With r2SCAN + T-matrix and Boltzmann transport, we obtain for Zn on Si's site in 4H-SiC (P63mc) (4H polytype, hexagonal (h) Si site, neutral, 2 unpaired electrons, 1e20 defects/cm³, averaged over directions) (remark: this method missed its lab check; leaves out scattering by the defect's spin or reorientation; rough, as its electronic state depends on the k-points) a LTC at room temperature with a 20 nm boundary MFP of 23.7 W/(m K), a LTC at room temperature with a 100 nm boundary MFP of 47.4 W/(m K) and a LTC at room temperature with a 1000 nm boundary MFP of 80.2 W/(m K).